Computed values

At the r²SCAN on r²SCAN+rVV10 geometries level, a Mo atom (in Cl4HMoO; bonded to O and 4 Cl, and to O of the surface) of the adsorbed product of the step O-H* + MoOCl4 → O-MoCl4(OH)* on α-cristobalite SiO2(101) with 4.9 single silanols per nm² (coverage 0.61 per nm²) (remark: the product may have lower forms; less sure, as electrons probably drifted into a level that the hole pulls down) shows a final-state Bader charge of Mo, including the core-hole charge of 2.12 e and an adsorbate's uptake of Bader electrons in response to core ionisation (overstates the charge transfer) of 0.39. According to PBEsol on r²SCAN geometries, N on O's site (2.1 Å into the monoclinic HfO2(010) from the electrode's outer plane; nearest its centre are N at 0.0 Å, Ti at 1.9 Å and Hf at 1.9 Å) in a stack of monoclinic HfO2(010) between TiN(001) electrodes (remark: atoms' shifts narrowly missed their lab check; one small model of the interface; the stack has a lower, rebuilt form; includes a wider rearrangement of the stack; atoms move off their sites) has an initial-state O 1s binding energy shift due to the defect, for a single atom 2.9 Å from the defect centre of 0.38 eV, a change in N 1s binding energy on introducing the defect (initial-state model, single atom, lower in value of 2 kinds of site 3.0 Å from the defect centre) of -0.38 eV, a defect-induced initial-state N 1s binding-energy shift for one atom 3.0 Å from the defect center (higher-valued of 2 site types at that distance) of -0.26 eV, an initial-state O 1s binding energy shift due to the defect, for a single atom 3.1 Å from the defect centre of 0.84 eV, an initial-state N 1s binding energy shift due to the defect, for a single atom 3.1 Å from the defect centre of 0.04 eV and an initial-state O 1s binding energy shift due to the defect, for a single atom 3.2 Å from the defect centre of -0.11 eV.